DFT results

[DFT (LDA)] iridium monoboride (IrB) (space group #187): electronic DOS in a window of about ±0.2 eV centered on the Fermi energy = 0.397 states/eV per atom, average band velocity magnitude at E_F = 4.494 10⁵ m/s
[DFT-r2SCAN] ZrSrSb₂ (space group #166), on the lattice of SrTiSb2: electronic DOS in a window of about ±0.2 eV centered on the Fermi energy = 0.195 states/eV per atom, average band velocity magnitude at E_F = 6.290 10⁵ m/s